| compound | symmetry | functional | superconducting transition temperature from isotropic Eliashberg theory [K] |
|---|---|---|---|
| In3S4 (indium sulfide) | C2/m, no. 12 | isotropic Eliashberg theory in r²SCAN | 3.0 |
| Mg2RuSi2 (magnesium ruthenium silicide) | C2/m, no. 12 | isotropic Eliashberg theory in r²SCAN | 0.2 |